{"compound": "amorphous In-Zn oxide (In:Zn = 1:1)", "system": "O atom (bonded to 3 In and 1 Zn; to 3 In and 2 Zn without the defect; 3.13 Å from the defect) at an O vacancy (charge +2; the missing O was bonded to 4 In; nearest metals In at 2.1 Å, In at 2.3 Å, In at 2.6 Å, In at 2.7 Å and Zn at 3.0 Å)", "method": "HSE06 on r2SCAN geometries", "remark": "such values missed their lab check; a learned potential made the glass; includes a lasting rearrangement of the glass", "quadrupole coupling C_Q of ¹⁷O [MHz]": 3.02}
{"compound": "amorphous Ga-Zn-O with Ga:Zn = 1:1", "system": "Zn atom (bonded to 4 O; 3.90 Å from the defect) at interstitial H (charge -1; as a hydroxyl; nearest metals Zn at 2.5 Å, Ga at 2.6 Å, Zn at 2.6 Å, Zn at 2.6 Å and Zn at 2.6 Å)", "method": "DFT (r2SCAN)", "remark": "such values missed their lab check; a learned potential made the glass; it may ionize in a larger cell; metals trap two of the electrons, and in HSE06 such forms are almost never as stable as charge +1; includes a lasting rearrangement of the glass", "quadrupole coupling C_Q of ⁶⁷Zn [MHz]": -29.5, "field-gradient asymmetry η": 0.61}
{"compound": "the reaction AlH3Cl* + MoO2Cl* → MoHO2Cl* + AlH2Cl* on Mo(110)", "method": "optB88-vdW//rev-vdW-DF2", "remark": "the same calculation in rev-vdW-DF2 missed its lab check; a bond is so stretched that an adsorbate may be little more than its pieces; the barrier may be far too high, as the path may not begin at the reactant's lowest pose; the path may not begin at the reactant's pose; only an estimate, as no saddle converged", "activation barrier from the separately adsorbed reactants [eV]": 1.09}
{"compound": "gallium nitride", "system": "interstitial F, net magnetization 1 μB (q = 0), 0 μB (q = -1)", "method": "hybrid DFT (HSE06)", "remark": "one charge is never the lowest (negative U); such barriers missed their lab check, and real ones can be far lower", "classical capture barrier from the configuration-coordinate curves (electron capture at charge 0) [eV]": 0.14}
{"compound": "bare Ru(0001)", "system": "(cyclopentadienyl)tris(dimethylamido)hafnium adsorbed on a full inhibitor layer of iodoethane (bound by EtI → C2H4* + I* + ½ H2; 2.5 per nm²), 1.57 nm² cell, gas at 10 Pa", "method": "transition-state theory on r2SCAN+rVV10", "remark": "not checked against measurements; with estimated vibrations", "log10 of the equilibrium fractional coverage by the intact molecule, ignoring reactions (250 °C)": -7.1}
{"compound": "titanium trialuminide", "space_group": "I4/mmm, #139", "system": "vacancy-assisted Co migration, Al sublattice, paired with V_Al, rich limits at the elemental references or the onset of spontaneous vacancy formation, other compounds not considered", "method": "optB86b-vdW on r2SCAN geometries", "remark": "the same calculation in r2SCAN missed its lab check; diffusion in real samples may be far faster", "activation energy of diffusion with equilibrium vacancies (Ti-rich) [eV]": 2.77, "activation energy of diffusion with equilibrium vacancies (Al-rich) [eV]": 3.30}
{"compound": "elementary step Al(CH3CH(CH2)CH3)2I* → Al(CH3CH(CH2)CH3)2* + I* over the Al-terminated (110) surface of γ-TiAl", "method": "rev-vdW-DF2", "remark": "this method missed its lab check; only an estimate, as no saddle converged", "activation barrier from the adsorbed reactant [eV]": 0.03, "energy of the transition state relative to the gas-phase reactant [eV]": -1.51}
{"compound": "extra H atom at an interstitial site near the amorphous HfO2/amorphous InGaZnO4 interface", "system": "host a-InGaZnO4, depth from interface 2: 1.0 Å, bonded neighbors: 1 O at q = +1, 1 Hf and 2 Zn at q = -1", "method": "TASK", "remark": "one site in one model; shallow levels aren't counted", "stable charge across the gap of amorphous InGaZnO4 [e]": 1}